Calculated properties

formula; symmetry; method; remark; E_form [eV/atom]; measured
TiMoS3Se; P3m1; optB88-vdW; -; -1.13; -
Al2O6PbTi; P4/mmm; LDA; doubtful: it includes the strain energy of another functional's geometry; -2.52; -
rutile niobium dioxide; -; vdW-DF2; -; -2.85; formation enthalpy = -797 kJ/mol (rutile type)
F6Mn2Na; P321; PBE+U; -; -2.90; -
BiMg2O6Sc; P4/mmm; MACE-MPA-0 (machine-learned potential); -; -1.80; -
titanium carbide; P63/mmc; PBE; -; -0.64; TiC (NaCl type, Fm-3m): formation enthalpy = -185 kJ/mol (298 K)
HfO6SiZr; P3m1; PBE; -; -2.72; -
Cd3Pt3Zn2; Pmm2; PBEsol; -; -0.20; -
Ga5P2As3; R3m; PBE; -; -0.37; -
NbO6PbSrTi; I-4; LDA; -; -3.01; -
PtCu2Al; P2/m; PBEsol; -; -0.42; -
silicon carbide; P63/mmc; PBE; -; 0.51; SiC (phase not stated): formation enthalpy = -65.3 kJ/mol (298 K, marked uncertain)
inverse spinel Mg2SnO4; Imma; MACE-MPA-0 (machine-learned potential); -; -2.42; -
Ag2Au3Bi3In2; C2/m; PET-OMat-S (machine-learned potential); -; 0.01; -
BaIP; Cc; PET-OMat-S (machine-learned potential); -; -0.77; -
BaO18W6; P6mm; r²SCAN; doubtful: it includes the strain energy of another functional's geometry; -2.40; -
ordered Hf0.25Ti0.75N; Cmmm; vdW-DF-C09; -; -2.23; -
Na4HgSb2; R-3m; PET-OMat-S (machine-learned potential); -; -0.37; -
F4PbSr; P4/mmm; PET-MAD-S 1.6 (machine-learned potential); -; -3.44; -
C3GeSn4; P3m1; MACE-MPA-0 (machine-learned potential); doubtful: it includes the strain energy of another functional's geometry; 0.69; -
BN2Sb; P-3m1; SCAN; doubtful: it includes the strain energy of another functional's geometry; 0.40; -
HfSe4Sn; Imma; SCAN; doubtful: it includes the strain energy of another functional's geometry; -0.85; -
Ir3NiSi4; Pm; SCAN; doubtful: it includes the strain energy of another functional's geometry; -0.71; -
ordered Hf0.5Zr0.5O2; Pc; PBEsol; -; -3.63; -
Ag5Co4Sn3; P3m1; PBE; doubtful: it includes the strain energy of another functional's geometry; 0.28; -
ordered Cd0.5Hg0.5S0.5Se0.5; Pmm2; LDA; doubtful: it includes the strain energy of another functional's geometry; -0.41; -
N2PtTi; R-3m; rSCAN; doubtful: it includes the strain energy of another functional's geometry; -0.16; -
P4Te3; R-3m; LDA; -; 0.19; -
BiGe2S5Sb; P3m1; LDA; doubtful: it includes the strain energy of another functional's geometry; -0.36; -
CoFeNi5Pt; P4/mmm; PBE; -; -0.06; -
Ti2CrN3; P-3m1; MACE-MPA-0 (machine-learned potential); -; -1.34; -
AlBi2HfTl; P-4m2; PBEsol; -; 0.15; -